According to PBEsol ΔSCF on r2SCAN+rVV10 geometries, a Ga atom (in C4H10Ga; bonded to 2 C, and to 2 O of the surface) of the adsorbed product of the step GaEt3 → GaEt2* + Et* on clean m-HfO2(-111) (adsorbate coverage of 0.76 per nm²) (remark: its lab check passed, but had no case like this; its calibration, in a metal, may not carry over; the product may have lower forms) has an EB(Ga 2p3/2) (adsorbate-free surface E_vac = 0, calibrated to one experimental line) of 1121.90 eV.
According to HISS, V_N defect in the interface region of Si3N4 on GaN(1-100) (site in the amorphous Si3N4 film, 1.3 Å off interface 2, CN = 3 (Si)) (remark: one site in one model; one charge is only metastable; not converged with the cell's size; the same calculation in HSE06 missed its lab check) has a (+1/0) charge transition level above the VBM of GaN of 4.64 eV and a (+1/-1) charge transition level above the VBM of GaN of 4.33 eV.
According to r²SCAN, a self-supporting film (orientation (0001), thickness 1.31 nm) of TaSi2 (tantalum disilicide) (#180) (decomposed using atomic-sphere projections, conduction along [11-20] at 300 K, film of 6 atomic planes) has a ballistic conductance projected onto layer 1 from the top (Ta + Si), normalized to the total of 27.3 %, a ballistic conductance projected onto layer 2 from the top (Ta + Si), normalized to the total of 12.1 %, a ballistic conductance projected onto layer 3 from the top (Ta + Si), normalized to the total of 11.6 %, a ballistic conductance projected onto layer 4 from the top (Ta + Si), normalized to the total of 8.1 %, a ballistic conductance projected onto layer 5 from the top (Ta + Si), normalized to the total of 12.6 % and a ballistic conductance projected onto layer 6 from the top (Ta + Si), normalized to the total of 28.4 %.
According to rev-vdW-DF2, the dissociation of adsorbed CH3CH2OH into CH3CH2O* and H* on Ru(0001) bearing 2.9 trimethylenemethane per nm² (1.02 nm² cell, tmm: trimethylenemethane) (remark: this method missed its lab check on clean surfaces' barriers) has an activation barrier relative to the adsorbed reactant of 0.73 eV, a reverse barrier height, Eb,rev, from products at infinite separation on the surface of 1.16 eV and an apparent activation barrier, referenced to the gas-phase reactant of 0.41 eV.